Simulation summary

## chemisorbed H on stepped Rh(211), 9.9 H/nm² adlayer (7 per cell), weakest-bound atom in its most stable position, in the presence of the other adatoms
rev-vdW-DF2 results
height of H above the clean surface's top atoms: 0.03 Å
distance from H to the nearest Rh: 1.84 Å
distance from H to the nearest other H of the layer: 2.73 Å
Bader charge of H: -0.10 e